Computed values

an added carbon atom in amorphous Mo$_2$C (one cell, peak of the easiest percolating path (highest saddle), atoms nearby C 1.41 Å, Mo 2.02, 2.11, 2.22, 2.32, 2.46 Å, bare DFT energy without ZPE) was studied in r2SCAN meta-GGA (remark: not checked against measurements; exchange with the host's own atoms wasn't searched, and may be easier; for H in metallic glasses such barriers are mostly above the measured ones; a learned potential made the glass), where its activation energy of permeation per atom, from diamond equals 2.38 eV.

Within r2SCAN meta-GGA, an extra F atom in amorphous Al60Ti40 (in one cell, at the highest saddle of the easiest endless path, with nearby atoms Al 1.91, Al 1.99, Ti 2.09 Å away, without zero-point energy) (remark: not checked against measurements; for H in metallic glasses such barriers are mostly above the measured ones; a learned potential made the glass) is found to have an activation energy Q$_p$ for permeation from gaseous F$_2$ on a per-atom basis of -2.26 eV and an activation energy for diffusion of 1.58 eV.

an added oxygen atom in amorphous Hf$_{41}$Si$_{11}$N$_{48}$ (single cell, highest saddle of the easiest percolating path, neighbours Si 1.69, Si 1.73, Hf 2.34 Å, no ZPE) was studied in PBEsol on rescaled r²SCAN geometries (remark: not checked against measurements; for H in metallic glasses such barriers are mostly above the measured ones; a learned potential made the glass), where its per-atom permeation barrier with respect to gaseous triplet O$_2$ equals -2.63 eV and its activation energy for diffusion equals 2.88 eV.

an added hydrogen atom in amorphous Ti$_{47}$N$_{33}$O$_{20}$ (in one cell, at the highest saddle of the easiest endless path, with nearby atoms O 1.24, N 1.37, Ti 2.08, Ti 2.33 Å away, without zero-point energy) was studied in r2SCAN meta-GGA (remark: not checked against measurements; for H in metallic glasses such barriers are mostly above the measured ones; a learned potential made the glass), where its activation energy Q$_p$ for permeation from gaseous H$_2$ on a per-atom basis equals 1.42 eV and its activation energy for diffusion equals 1.89 eV.

an added sulfur atom in amorphous TaN (single-cell result, rate-determining transition state of the easiest path percolating through the periodic cell, local environment N 1.61, Ta 2.33, Ta 2.34, Ta 2.80 Å, without zero-point energy) was studied in RPBE on rescaled r²SCAN geometries (remark: not checked against measurements; the glass itself settled at a saddle, which makes this unsure; one hop may have a higher saddle; for H in metallic glasses such barriers are mostly above the measured ones; a learned potential made the glass), where its per-atom permeation barrier with respect to gaseous triplet S$_2$ equals 3.47 eV.